Within PBEsol, Al2PAs (R3m) (-0.8% biaxial strain in the (10-10) plane) is found to have an energy relative to the unstrained structure of 1.420 meV/atom and an average in-plane stress (tensile positive) of -1.267 GPa.